| Crystal | Symmetry | Method | Mean atomic volume [A^3/atom] |
|---|---|---|---|
| KLa2NbO6 | C2/m | r²SCAN | 15.8 |
| Au6Ca2Si3 | P-62m | r²SCAN | 19.7 |